Computed values

HSE06 hybrid DFT predicts that CaScAsSe in R3m, No. 160 has a computed min. direct gap of 2.05 eV.
r2SCAN meta-GGA predicts that SbOF in P41 has a mass per unit volume of 4.90 g/cm3 and a cohesive energy per atom of 3.91 eV per atom.
Boltzmann equation in r2SCAN gives Ag2MgGeTe4 in I-42m, No. 121 (temperature: 300) a direction-averaged lattice contribution to the thermal conductivity at 300 K from Boltzmann transport theory at the r2SCAN level of 1.10 W m-1 K-1, a smallest principal value of the lattice thermal conductivity tensor at 300 K from the Boltzmann transport equation with r²SCAN of 0.84 W m-1 K-1, a κL anisotropy (max/min) at 300 K from the r²SCAN phonon BTE of 1.45, a mean relative phonon linewidth at 300 K (r2SCAN) of 4.3 % and a r2SCAN BTE coherent share of κ_lat at 300 K of 9.00 %.
DFT (PBEsol) gives In8PbSn2 in I4/mmm an E_form of 0.01 eV per atom.
r2SCAN+U gives Ba2CuO3 in C2/m a computed min. direct gap of 0.68 eV and a computed band-gap energy (incl. SOC) of 0.67 eV.
Boltzmann transport at a constant relaxation time (r2SCAN's bands fitted to HSE06's, with spin-orbit coupling) gives ScInSe2 in R-3m, No. 166 (temperature: 600, bands: hse06, doping: 21) a thermopower at 600 K for electron doping of 10²¹ cm⁻³ within the constant scattering time approximation of -105 μV/K, an electron transport effective mass at 600 K and a carrier density of 10²¹ cm⁻³ of 0.81 m₀, a Nv*K* (n-type, n = 10²¹ cm⁻³, T = 600 K) of 3.6, an n-type PF_max (600 K, τ = 10 fs) of 38.1 μW/(cm K²), a maximum n-type power factor along the best axis at 600 K (τ = 10 fs) of 55.3 μW/(cm K²) and an n-type power factor anisotropy at 600 K (best-axis peak over worst-axis value at the same doping) of 5.7.
HSE06 hybrid DFT predicts that La4InAl3N8 in P3_121, No. 152 has a computed band-gap energy (incl. SOC) of 3.49 eV, a mass per unit volume of 5.89 g/cm3 and an energy relative to competing phases of 53 meV/atom.
HSE06 hybrid DFT gives MgNiO2 in R-3m, No. 166 (temperature: 300) a HSE06-BTE ratio of four-phonon to total scattering for heat-conducting modes at T = 300 K of 6.2 %, a thermal-conductivity-weighted median phonon mean free path at 300 K from HSE06 BTE calculations of 45.5 nm and an increase in lattice thermal conductivity on isotopic purification at 300 K (HSE06) of 5.5 %.
r2SCAN meta-GGA predicts that a (301) slab of Zr3Si2 in P4/mbm, No. 127 has a surface energy per unit area of 2.16 J/m^2.
r2SCAN0 predicts that RbBa4(AsO4)3 in P6_3, No. 173 has a magnetization M of 0.00 μB per atom.
HSE06 hybrid DFT gives lutetium titanate in C2/m, No. 12 a volume of 14.2 Å³/atom.
G0W0 from r2SCAN, with spin-orbit coupling where it matters, averaged at 300 K, over all directions gives Na4CdP2 in P2_1/m, No. 11 a G0W0 avg. electron mass m* of 0.15 m₀.
HSE06 hybrid DFT gives BeCdSi2P4 in I-4 an E_form of -0.31 eV per atom.
revTPSS gives Ca4MgNi in F-43m, No. 216 a magnetization M of 0.00 μB per atom.
r2SCAN meta-GGA gives Ti2GeSi3 in C222_1, No. 20 a λ⟨ω²⟩ (r2SCAN, with any SOC correction) of 319 meV² and an electron-phonon-coupling-weighted log-average phonon energy of 27.5 meV.
HSE06 hybrid DFT predicts that SrCa2Co3N3 in Cmmm has a computed energy gap of 0.76 eV.
r2SCAN meta-GGA predicts that Mn2Ni8Ga3Al2Si in P4mm, No. 99 has a magnetization M of 0.55 μB per atom.
r2SCAN meta-GGA predicts that half-Heusler MnNiAs has an incompressibility of 128 GPa.
r2SCAN meta-GGA predicts that Mn3FeNi6 in C2/m, No. 12 has an E_form of -0.12 eV per atom.
r2SCAN+rVV10 predicts that Li3SnGe2 in Cmcm, No. 63 has an E_form of -0.25 eV per atom.
HSE06 hybrid DFT gives La2SnS5 in Pbam, No. 55 a computed min. direct gap of 0.73 eV and a computed band-gap energy (incl. SOC) of 0.58 eV.
r2SCAN+U gives CaV2O4 in C222_1, No. 20 an E_form of -2.80 eV per atom.
r2SCAN, with independent particles predicts that Mg3SnN in Pm-3m, No. 221 has a k (film, λ = 365 nm) of 1.88 and a n_film(365 nm) of 2.67.
r2SCAN+rVV10 gives AgNbMo2Te6 in P6_3/mcm, No. 193 a volume of 25.7 Å³/atom.
r2SCAN+U predicts that Ba6Ni5O15 in R32, No. 155 has an E_form of -1.98 eV per atom.
G0W0 from r2SCAN gives RbCdCl3 in Pnma (gap: G0W0) a computed smallest direct gap from G₀W₀, neglecting the electron–hole interaction of 6.54 eV.
DFT (PBEsol) gives Zr2TaNb6Pb in P4/mmm a G-modulus of 22 GPa and an E-modulus of 62 GPa.
r2SCAN meta-GGA gives Ag4Cd3Zn in P4/mmm a magnetization M of 0.00 μB per atom.
r2SCAN meta-GGA gives SrGe2As2 in P4_2mc, No. 105 a mass per unit volume of 5.01 g/cm3, an energy relative to competing phases of 32 meV/atom and a cohesive energy per atom of 3.62 eV per atom.
r2SCAN meta-GGA gives a (11-22) slab of Mg9Si5 in P6_3/m, No. 176 a surface energy per unit area of 0.95 J/m^2.
r2SCAN+rVV10 predicts that Cd4Ge3SiAs8 in P-4, No. 81 has an incompressibility of 66 GPa.
HSE06 hybrid DFT gives Pb3CrO6 in P2_1, No. 4 a magnetization M of 0.00 μB per atom.